Calculated properties

formula & space group & case & expt. & method & remark & result \\
\hline
tetragonal BaNi₂P₂(1 0 0) slab & I4/mmm, tetragonal & 5.9 Å thick film & - & MACE-MPA-0 (machine-learned potential) & - & surface energy 0.9 J m-2 \\
antimony selenide (Sb₂Se₃) & - & 2D form & - & PBEsol & - & calculated maximum gap around the Fermi energy 0.480 eV; calculated occupied-unoccupied gap 0.480 eV \\
rhombohedral Cd₃In(10-10) slab & R-3m, rhombohedral & 4.8 Å thick film & - & r²SCAN & doubtful: it includes the strain energy of another functional's geometry & surface energy 0.5 J m-2 \\
cubic BAs & F-43m & (110) surface, 8.5 Å film & - & r²SCAN & - & E_vac − E_CBM 4.7 eV \\
monoclinic ordered TiS₁.₅Se₀.₅ & Cm, monoclinic & 2D form, number of layers: 2 & - & LDA & doubtful: the gap is so narrow that the bands may be crossed or inverted & calculated direct band gap 0.187 eV \\
Ru5Pt & P-6m2 & neutral Ru vacancy (site 3 of 3), under +1.5% of biaxial strain in the (0001) plane, 24-atom cell & - & PBE & - & density of states within about 0.4 eV of the Fermi energy 1.164 states/eV per atom \\
trigonal ordered Ge₀.₅SiSn₀.₅C(11-20) slab & P3m1, trigonal & 5.2 Å thick film & - & PBEsol & - & surface energy 1.1 J m-2 \\
tetragonal Ba₂Mn₃As₂O₂ & I-4m2, tetragonal & - & - & PBEsol & - & unit cell dimension a 4.048 Å; c-axis lattice parameter 19.85 Å \\
rhombohedral yttrium(III) selenide (Y₂Se₃) & R-3m, rhombohedral & 2D form, number of layers: 2 & - & LDA & - & calculated bandgap 1.7 eV \\
rhombohedral tetratantalum hafnium pentacarbide (HfTa₄C₅) & R-3m, rhombohedral & - & - & r²SCAN+SOC & - & density of states within about 0.4 eV of the Fermi energy 0.270 states/eV per atom \\
CdCl2 & P-4m2 & sheet, 2 layers & bulk CdCl2 (phase not stated): band gap = 6.7 eV (35 K, approximate, onset of interband transition above exciton peak, reflectance) & r²SCAN+D3(BJ) & - & calculated bandgap 3.9 eV \\
VS2 & P-3m1 & sheet, 3 layers & - & PBE+D3(BJ) & - & workfunction 5.5 eV \\
L10 IrV & P4/mmm & (110) surface, 11.5 Å film & - & PBE & - & density of states within about 0.2 eV of the Fermi energy 1.084 states/eV per atom \\
tetragonal NaYAsBr & P4/mmm, tetragonal & neutral bromine vacancy, 32 atoms/cell & - & TPSS & - & density of states within about 0.4 eV of the Fermi energy 0.130 states/eV per atom \\
rhombohedral InAlS₃ & R32, rhombohedral & germanium on the aluminum site, 1 out of 6 & - & RPBE & - & energy of substitution 2.5 eV \\
zinc blende gallium nitride(1 1 0) slab & - & 6.4 Å thick film & - & vdW-DF & doubtful: it includes the strain energy of another functional's geometry & surface energy 1.8 J m-2 \\
trigonal Na₂PdC₂ & P-3m1, trigonal & neutral sodium interstitial, 30 atoms per supercell, pure elements as reference & - & PBE & doubtful: it includes the strain energy of another functional's geometry & ΔE_f 0.2 eV \\
Hf2TiSnO8 & P2 & N substituting for O (site 4 of 4), 1 in 32 & - & SevenNet-0 (machine-learned potential) & - & energy of substitution 4.6 eV \\
Ba2LaTaO6 & R-3 & neutral Ba vacancy, 40-atom cell & - & r²SCAN & - & M_tot per cell 2 Bohr magnetons; maximum spin magnetic moment on a single atom 0.238 Bohr magnetons \\
rhombohedral AgBiPI(11-20) slab & R3m, rhombohedral & 4.1 Å thick film & - & PBEsol+D3(BJ) & doubtful: it includes the strain energy of another functional's geometry & surface energy 0.7 J m-2 \\
GaAlInH9 & P3m1 & - & - & PET-MAD-S 1.6 (machine-learned potential) & doubtful: the cell and its end members may not have kept one structure & energy of mixing ΔE_mix (reference states: GaAl₂H₉ and GaIn₂H₉, both in space group P-3m1) 10.53 meV per atom \\
tantalum hemicarbide (Ta₂C) & - & slab cut parallel to the (10-10) plane, around 8 Å in thickness & - & RPBE & - & workfunction 3.6 eV \\
trigonal TaWMoN₃ & P3m1, trigonal & hafnium on the tungsten site, 1 out of 4 & - & PET-MAD-S 1.6 (machine-learned potential) & - & energy of substitution -3.8 eV \\
cubic HfRh₃ & Pm-3m, cubic & zirconium on the hafnium site, 1 out of 8 & - & r²SCAN & - & unit cell dimension a 3.916 Å; mean dopant–neighbour distance over the 12 closest atoms 2.780 Å; lattice volume change on a per-atom basis 0.188 % \\